Simulation summary

According to DFT-r2SCAN, diffusion of the interstitial H along the coincidence interface of NiAl(110) with O-terminated α-quartz SiO2(0001) (matched at 15:8 surface cells, rotated by 30°, SiO2 strained by 2.9% and 0.8%) (remark: this method missed its lab check; an idealized interface; some host atoms leave their sites in the lowest form) has a segregation energy of the defect from the NiAl lattice interior (negative = trapped at the boundary) of -1.53 eV.
At the DFT-r2SCAN level, diffusion of the interstitial B along the Σ7 (321)[-111] symmetric tilt grain boundary in CsCl-type NiAl (remark: not checked against measurements) shows a segregation energy of the defect from the NiAl lattice interior (negative = trapped at the boundary) of -2.80 eV.
At the DFT-r2SCAN level, diffusion of the Al self-interstitial along the coincidence interface of NiAl(110) with N-terminated wurtzite AlN(000-1) (8:11 heterointerface supercell, azimuthal angle 12.4°, misfit strain of 3.7% and -2.7% accommodated in AlN) (remark: this method missed its lab check; an idealized interface; the defect's lowest form includes an antisite, and might come apart) shows a segregation energy of the defect from the NiAl lattice interior (negative = trapped at the boundary) of -5.29 eV.